First-principles data

compound & symmetry & case & theory & remark & result \\
\hline
the aqueous cleavage of the Ga-N bond of GaF2(H2O)-NHGa(OH)2(H2O) (a cluster model of GaN) by HCl & - & 3 further explicit waters, etchant at 1 mol/L, its parts already together, a path on which the metal first binds the new group & r2SCAN-D4/SMD//B3LYP-D4 & this method missed its lab check; the change with temperature is unreliable; the metal has fewer neighbors than in many solids, so may react far more easily than its film; the metal may hold too few waters; ωB97M-V's barriers on metals are below measured ones; forms with a further bridge, which can be much lower, were left out & log10 of the Eyring rate per bond in s⁻¹ (80 °C, 1 mol/L of preassociated etchant) 4.3 \\
dissociation of [Hg(NO$_{3}$)(H$_{2}$O)$_{5}$]⁺ into [Hg(NO$_{3}$)(OH)(H$_{2}$O)$_{3}$], H$_{2}$O and H⁺ in water & - & ligand, in any protonation state: nitrate & r2SCAN-D4/SMD//B3LYP-D4 with 12 explicit outer waters & the same calculation in ωB97M-V/SMD missed its lab check; the method's mean absolute error on like measurements is 2.6 log units & pKa at 25 °C 4.1 \\
bare TiN (100) substrate & - & C atom (in C6H14N; bonded to H, N and 2 C; one of 2 alike) of the adsorbed product of the step SiH3* → SiH2* + H* (earlier: SiH3(NiPr2) dissociates at its bond to NiPr2), adsorption density 0.86 nm⁻² & r2SCAN ΔSCF on r2SCAN+rVV10 geometries & not checked against measurements; the product may have lower forms & initial-state part of the C 1s shift (relative to C bonded to H, N and 2 C in gaseous SiH3(NiPr2), after adding the adsorbate-free surface's work function) -0.57 eV \\
amorphous ternary oxide containing indium and gallium in a mole ratio of 1 to 5 & - & O atom (bonded to 3 Ga; 2.02 Å from the defect) at an O vacancy (charge +2; the missing O was bonded to 3 Ga; nearest metals Ga at 1.7 Å, Ga at 2.1 Å, Ga at 2.2 Å, Ga at 2.5 Å and Ga at 3.3 Å) & DFT-r2SCAN & not checked against measurements; a learned potential made the glass; without the cell's charged background, about 0.2 eV higher per unit of positive charge; with the core hole its sign may differ & initial-state O 1s binding-energy shift (relative to its element's mean in the defect-free film) -0.44 eV; initial-state O 1s binding-energy shift (relative to the same atom without the defect) -0.52 eV \\
freestanding GaN thin film with (0001) orientation and 6 cation layers derived from the wurtzite structure (P63mc) & - & 2×2 cell, 1 N³⁻ added on the positive face and 1 N³⁻ removed from the negative face per 35 Å² cell & r2SCAN+rVV10 & not checked against measurements & mean bond length of N bound to 3 cations (at the polarization's positive face) 1.99 Å; mean Bader charge of N bound to 3 cations (at the polarization's positive face) -1.36 e; mean bond length of N bound to 4 cations (at the polarization's positive face) 1.97 Å; mean Bader charge of N bound to 4 cations (at the polarization's positive face) -1.58 e \\
initially bare Al(111), then modified (added O: 14.5 per nm²) & - & recoil ejection of Al from the surface, kick along the outward normal to the Al atom, which has 9 Al-Al and 3 Al-O bonds to the surface and lies 0.72 Å below the highest atom, 0.83 nm² cell at 0 K, one trajectory after a recoil of 10.19 eV & r2SCAN molecular dynamics & - & magnetic moment within the Al's atomic spheres (at 6.4 fs) 0.00 μB; magnetic moment within the Al's atomic spheres (at 13.06 fs) 0.00 μB; magnetic moment within the Al's atomic spheres (at 18.69 fs) 0.00 μB; magnetic moment within the Al's atomic spheres (at 25.83 fs) 0.00 μB; magnetic moment within the Al's atomic spheres (at 32.57 fs) 0.00 μB; magnetic moment within the Al's atomic spheres (at 42.06 fs) 0.00 μB \\
AlN & - & complex formed by substitutional titanium on the aluminum site and substitutional zirconium on the aluminum site, charge +1, spin 1/2, about Cs symmetry, nucleus: N with 3 Al at 1.88 to 1.93 Å, 1 Ti at 2.05 Å and 1 Zr at 2.87 Å, 2.05 Å from the atom with the most spin & r2SCAN on HSE06 geometries & in a test radical the isotropic part was over 25% off the all-electron value & isotropic ¹⁴N hyperfine coupling a -0.34 MHz; axial ¹⁴N hyperfine coupling b (A∥ = a + 2b) 1.83 MHz \\
HfZrO4 & Pc & Sc on Hf's site next to Sr on Hf's site, polar orthorhombic phase, Hf and Zr in alternate (001) planes, charge 0, spin 1/2, about C1 symmetry, nucleus: Sc with 7 O at 2.02 to 2.27 Å, part of the defect, 3.75 Å from the atom with the most spin & DD-PBE0 on HSE06 geometries & a lower, rearranged state exists & net spin on the atom (in its Voronoi cell) 0.000 electrons \\